We ran DFT (r2SCAN) on vacancy-mediated Os diffusion in nickel monosilicide (NiSi) (Pnma) (at a Ni lattice site with a paired Ni vacancy, cell axes ordered b < a < c) and found that its net Bader charge of the Os atom in the transition state is -1.62 e, its magnetic moment of Os at the transition state is 0 μ_B, its saddle-point relaxation volume is 4.0 Å3, its nearest osmium-silicon distance at the transition state is 2.29 angstrom and its nearest osmium-nickel distance at the transition state is 2.68 angstrom.
We ran DFT (r2SCAN) on vacancy-mediated Os diffusion in platinum dialuminide (PtAl2) (Fm-3m) (Al-site substitutional–vacancy pair, vacancy also on the Al site) and found that its osmium Bader net charge in the minimum-energy state is -2.18 e, its magnetic moment of Os in the lowest-energy state is 0 μ_B, its relaxation volume in the lowest-energy state is -9.1 Å3, its shortest Os-Al distance in the lowest-energy state is 2.56 angstrom and its shortest Os-Pt distance in the lowest-energy state is 2.93 angstrom.